{"formula": "diamond cubic Si", "case": "Au substitutional, charge 0, spin 1/2, about C1 symmetry, nucleus: Si with 3 Si at 2.33 to 2.38 Å and 1 Au at 2.44 Å, 3.97 Å from the atom with the most spin", "xc": "PBEsol on HSE06 geometries", "remark": "not the lowest state that a search found; the ground state is unsure", "spin density integrated over the atom's Voronoi cell [electrons]": 0.120}